{"compound": "PdH", "space_group": "F-43m", "method": "r2SCAN", "magnetization M [Bohr magnetons per atom]": 0.00}
{"compound": "MnSnN2", "space_group": "I-42d", "method": "r2SCAN", "calculated density [g cm⁻³]": 5.99, "energy relative to competing phases [meV per atom]": 126, "E_coh per atom [eV per atom]": 4.19}